First-principles data

r²SCAN predicts that CdPb3Te4 in Pmm2 has a hole mass (harmonic mean over directions) of 0.120 m_e.